Calculated properties

DFT (PBEsol) run on polar orthorhombic HfO2 with Zr substituting for 25% of the cations, stress-free, Hf24Zr8O64 SQS supercell, one configuration (remark: not checked against measurements) finished: ε∞ (mean) = 5.23
r2SCAN+rVV10 run on bare Mo(110), reaction [CH2O]* + Mo(NtBu)2(NMe2)2 → NMe2* + [CH2O]Mo(NtBu)2(NMe2)* (Mo(NtBu)2(NMe2)2 = bis(tert-butylimido)bis(dimethylamido)molybdenum) at a full inhibitor layer of trimethoxy(propyl)silane (bound by Si(nPr)(OMe)3 → SiC5H13O2* + CH2O* + ½ H2; 2.0 per nm²), less one molecule per cell,, 1.54 nm² cell finished: reacting Mo-O distance at the transition state = 2.16 Å, d_short(Mo-N) of the reacting pairs at the TS = 2.31 Å, longer of the two Mo-N distances involved in the reaction at the transition state = 2.96 Å